Computed values

Formula	Space group	Case	Theory	Remark	Result
TiPt12In3	P4/mmm	neutral Pt vacancy (site 3 of 5), 32-atom cell	PBEsol	-	DOS near EF (about ±0.4 eV) 0.587 states/eV per atom
C15 Co2Nb	Fd-3m, #227	-	TM	-	DOS near EF (about ±0.4 eV) 1.502 states/eV per atom
tetragonal PdRh5Se8	I-4m2, #119	Se_Rh^× (6-fold site), 28-atom host supercell	OFR2	-	DOS near EF (about ±0.4 eV) 0.515 states/eV per atom
monoclinic S2Se6TaW3	Pm, #6	-	rVV10	-	DOS near EF (about ±0.4 eV) 0.287 states/eV per atom
rhombohedral AgBa2Mg3	R-3m, #166	Sr_Ba, 1 out of 8	r²SCAN+SOC	-	DOS near EF (about ±0.4 eV) 0.802 states/eV per atom
Hf4SnC2Bi	P-6m2	Ga substituting for Sn, 1 in 4	LDA	-	DOS near EF (about ±0.4 eV) 0.399 states/eV per atom
δ′-dititanium nitride	I4_1/amd, #141	-	LDA	-	DOS near EF (about ±0.4 eV) 0.464 states/eV per atom
hexagonal Sn3Ti5	P6_3/mcm, #193	Si_Ti (8-fold site), 1 out of 20	HSEsol	-	DOS near EF (about ±0.4 eV) 0.501 states/eV per atom
Cs2NaErCl6	Fm-3m	Sc substituting for Er, 1 in 4	r²SCAN	doubtful: the cells may be in different spin or electronic states, so their differences needn't come from the stated change	DOS near EF (about ±0.4 eV) 0.211 states/eV per atom
monoclinic IrLaO5	C2/c, #15	-	HISS	-	DOS near EF (about ±0.4 eV) 0.001 states/eV per atom; largest local magnetic moment (spin contribution) 0.815 μ_B
Pt2CuIn	I4/mmm	neutral In vacancy, 32-atom cell	HSE06	-	DOS near EF (about ±0.4 eV) 0.257 states/eV per atom
tetragonal Rh6SnW	P4/mmm, #123	Ti_W, 1 out of 4	r²SCAN+D3(BJ)	-	DOS near EF (about ±0.4 eV) 0.652 states/eV per atom